{"formula": "monoclinic CsH5P2O6", "sg": "No. 15", "xc": "r²SCAN + spin-orbit coupling", "valence-band spin splitting [meV]": 0.00, "valence-band spin-splitting strength α_v [eV Å]": 0.00, "conduction-band spin splitting [meV]": 0.00, "conduction-band spin-splitting coefficient α [eV Å]": 0.00}
{"formula": "RbH2I", "sg": "Pmmn", "xc": "r²SCAN + spin-orbit coupling", "valence-band spin splitting [meV]": 0.00, "valence-band spin-splitting strength α_v [eV Å]": 0.00, "conduction-band spin splitting [meV]": 0.00, "conduction-band spin-splitting coefficient α [eV Å]": 0.00}
{"formula": "triclinic C7H7Cl2NO2S", "sg": "No. 2", "xc": "r²SCAN + spin-orbit coupling", "valence-band spin splitting [meV]": 0.00, "valence-band spin-splitting strength α_v [eV Å]": 0.00, "conduction-band spin splitting [meV]": 0.00, "conduction-band spin-splitting coefficient α [eV Å]": 0.00}
{"formula": "monoclinic ordered BaTe0.5Se2.5", "sg": "No. 8", "xc": "r²SCAN + spin-orbit coupling", "valence-band spin splitting [meV]": 66, "valence-band spin-splitting strength α_v [eV Å]": 1.3, "conduction-band spin splitting [meV]": 56, "conduction-band spin-splitting coefficient α [eV Å]": 1.3}